DFT (r2SCAN) predicts that ZnGa2As2 (Cmmm) has a volume of 19 Å³ per atom.
PBE+D3(BJ) gives monoclinic Cd2ZnCl6 (C2/m) (ε_biax = -0.8% in the (010) plane) a volume of 24 Å³ per atom.
MACE-MPA-0 (machine-learned potential) predicts that Ir2Co5Ni (C2/m) (+0.8% uniaxial strain along [100]) has a volume of 12 Å³ per atom.
DFT (LDA) gives cubic Mg3ZnO4 (Pm-3m) (ε_biax = +1.6% in the (001) plane) a volume of 10 Å³ per atom.
GFN1-xTB (tight binding) gives cubic Al2PAs (P2_13) a volume of 19 Å³ per atom.
DFT (PBEsol) gives monoclinic GeSiO4 (P2) (under uniaxial strain of -1.5% in the [001] direction) a volume of 13 Å³ per atom.
PBE+U predicts that orthorhombic KGd2CuS4 (Cmcm) has a volume of 24 Å³ per atom.
DFT (LDA) gives rhombohedral ZrSi4C3Ge2 (R3m) a volume of 14 Å³ per atom.